Simulation summary

We ran r²SCAN on an As dangling bond (backed by one Al, one Ga and one In) with Se in place of the As near the interface of Al2O3 on As-terminated In0.5Ga0.5As(001) (in In0.5Ga0.5As, 0.8 Å from the lower As-terminated In0.5Ga0.5As(001)/Al2O3 interface (no. 2)) (remark: one site in one model; the defect moves or rebonds away from this site; not checked against measurements) and found that its passivation reaction energy (negative if exothermic) exchanging atoms with trigonal Se and grey As (Fermi level at mid-gap of In0.5Ga0.5As) is -1.06 eV.